First-principles data

Task: estimate the r2SCAN result for CsAg3Ca4F12 (Im-3).
Answer: energy of formation -3.13 eV per atom